Simulation summary

1. ordered PbS0.625Se0.375 (space group Pmm2, orthorhombic), neutral Pb vacancy (VPb) (site 2 of 8), 32-atom supercell, referenced to the pure elements: r2SCAN+rVV10 E_form 2.59 eV
2. BiF6Rb3 (space group R3, rhombohedral), neutral Rb vacancy (VRb) (site 1 of 3), 30-atom supercell, referenced to the pure elements: GAM (remark: doubtful: it includes the strain energy of another functional's geometry) E_form 4.55 eV
3. Cl4HNa5 (space group I4/mmm, tetragonal), neutral interstitial F atom (F(i)), 30-atom supercell, referenced to the pure elements: SevenNet-0 (machine-learned potential) E_form -1.88 eV
4. CoNi3Pt (space group I4mm, tetragonal), neutral Co-on-Ni antisite defect (CoNi) (next to 4 Co and 8 Ni), 25-atom supercell, referenced to the pure elements: PET-OMat-S (machine-learned potential) E_form -0.07 eV
5. ordered W0.5Mo0.5CuAl4 (space group P312, trigonal), neutral Mo-on-Cu antisite defect (MoCu) (next to 9 Al and 3 W), 36-atom supercell, referenced to the pure elements: r2SCAN+SOC (remark: doubtful: it includes the strain energy of another functional's geometry) E_form -1.62 eV
6. Pt2SSe3, neutral Pt vacancy (next to 2 S and 4 Se) in a sheet, 24-atom cell, from the pure elements: PET-OMat-S (machine-learned potential) E_form 3.46 eV
7. AgCl6CrRb2 (space group Fm-3m, cubic), neutral Ag vacancy (VAg), 40-atom supercell, referenced to the pure elements: DFT-PBEsol E_form 0.41 eV
8. CoFeZr4 (space group I422, tetragonal), neutral Zr vacancy (VZr), 24-atom supercell, referenced to the pure elements: DFT-r2SCAN E_form 2.95 eV
9. Ti2S3 (space group P-31c), neutral Ti vacancy (site 1 of 3), 40-atom cell, Ti-rich: PET-MAD-S 1.6 (machine-learned potential) E_form 3.64 eV
10. As4In7N2P (space group Imm2, orthorhombic), neutral In vacancy (VIn) (site 5 of 7), 28-atom supercell, referenced to the pure elements: r2SCAN+D3(BJ)-ATM E_form 3.87 eV
11. Mg2RuSn (space group P6_3/mmc, hexagonal), neutral Sn-on-Mg antisite defect (SnMg), 32-atom supercell, referenced to the pure elements: DFT-HSE06 (remark: doubtful: it includes the strain energy of another functional's geometry) E_form -0.36 eV
12. Ge4La2RhRu3 (space group P-4m2, tetragonal), neutral La-on-Ru antisite defect (LaRu) (site 1 of 3), 30-atom supercell, referenced to the pure elements: DFT-r2SCAN E_form 2.94 eV
13. Co4Cr (space group C2/m, monoclinic), neutral Cr-on-Co antisite defect (CrCo), in the cobalt-rich limit, using a cell of 30 atoms: MACE-MPA-0 (machine-learned potential) E_form -0.07 eV
14. alpha-uranium trioxide (space group P-3m1, trigonal), neutral interstitial H atom (H(i)), in the oxygen-rich limit, using a cell of 36 atoms: DFT-r2SCAN (remark: doubtful: it includes the strain energy of another functional's geometry) E_form -0.41 eV
15. ordered InAs0.25Sb0.75 (space group I-42m, tetragonal), neutral In vacancy (VIn), 32-atom supercell, referenced to the pure elements: DFT (LDA) (remark: doubtful: it includes the strain energy of another functional's geometry) E_form 2.71 eV
16. ordered Ga0.75Al0.25Se (space group P6_3mc, hexagonal), neutral Ga vacancy (VGa) (site 2 of 3), 48-atom supercell, referenced to the pure elements: mBEEF (remark: doubtful: it includes the strain energy of another functional's geometry) E_form 2.80 eV
17. AgPt2S3 (space group P-3m1, trigonal), neutral Pt-on-Ag antisite defect (PtAg), 36-atom supercell, referenced to the pure elements: SCAN (remark: doubtful: it includes the strain energy of another functional's geometry) E_form 1.49 eV
18. Cl6LuNa3 (space group R3, rhombohedral), neutral Cl vacancy (VCl) (site 1 of 2), 30-atom supercell, referenced to the pure elements: DFT-HSE06 (remark: doubtful: it includes the strain energy of another functional's geometry) E_form 4.67 eV
19. IrYZn (space group Cmcm, orthorhombic), neutral Zn-on-Ir antisite defect (ZnIr), 36-atom supercell, referenced to the pure elements: DFT-r2SCAN E_form 0.89 eV
20. AuCaZn3 (space group C2/c, monoclinic), neutral Ca vacancy (VCa), 30-atom supercell, referenced to the pure elements: SG4 (remark: doubtful: it includes the strain energy of another functional's geometry) E_form 2.64 eV
21. ordered In0.875Al0.125P0.5As0.5 (space group Pm, monoclinic), neutral In vacancy (VIn) (site 5 of 7), 32-atom supercell, referenced to the pure elements: DFT-PBEsol E_form 3.41 eV
22. Al3As2In3Sb4 (space group Cm, monoclinic), neutral Al vacancy (VAl) (next to 1 As and 3 Sb), 36-atom supercell, referenced to the pure elements: DFT-HSE06 (remark: doubtful: it includes the strain energy of another functional's geometry) E_form 2.28 eV
23. CaGa6Ni (space group P4/mmm, tetragonal), neutral Ga vacancy (VGa) (9-fold site), 32-atom supercell, referenced to the pure elements: MACE-MPA-0 (machine-learned potential) E_form 1.14 eV
24. TiIrPt2 (space group P4/mmm), neutral Ti-on-Pt antisite, 32-atom cell, from the pure elements: DFT-HSE06 (remark: doubtful: it includes the strain energy of another functional's geometry) E_form -0.64 eV
25. As4GeS3Y8 (space group R-3m, rhombohedral), neutral interstitial B atom (B(i)), 32-atom supercell, referenced to the pure elements: DFT-r2SCAN E_form 2.67 eV
26. ordered Cd0.5Zn0.5S0.8Se0.2 (space group Cm, monoclinic), neutral Zn vacancy (VZn) (site 5 of 5), 40-atom supercell, referenced to the pure elements: PET-OMat-S (machine-learned potential) E_form 3.62 eV
27. ScSe7Y4 (space group Cm, monoclinic), neutral Y vacancy (VY) (site 1 of 4), 36-atom supercell, referenced to the pure elements: DFT-r2SCAN E_form 3.48 eV
28. ordered Mg0.125Zn0.875O (space group Cm, monoclinic), neutral Zn vacancy (VZn) (site 5 of 7), 32-atom supercell, referenced to the pure elements: r2SCAN+rVV10 E_form 6.19 eV
29. Fe3IrSc2 (space group R-3m, rhombohedral), neutral Sc vacancy (VSc), 24-atom supercell, referenced to the pure elements: DFT-PBEsol E_form 3.69 eV
30. ordered In0.8Al0.2P0.4As0.6 (space group Imm2, orthorhombic), neutral P vacancy (VP) (next to 4 In), 30-atom supercell, referenced to the pure elements: DFT-PBEsol E_form 2.47 eV
31. MgSnIn4Se8 (space group R3m), neutral Sn-on-Se antisite (next to 3 In and 1 Mg), 28-atom cell, from the pure elements: optPBE-vdW (remark: doubtful: it includes the strain energy of another functional's geometry) E_form 2.31 eV
32. Ag2CaS4Sn (space group I-42m, tetragonal), neutral interstitial Ca (Ca(i)), 32-atom supercell, referenced to the pure elements: r2SCAN+D3(BJ) E_form -2.39 eV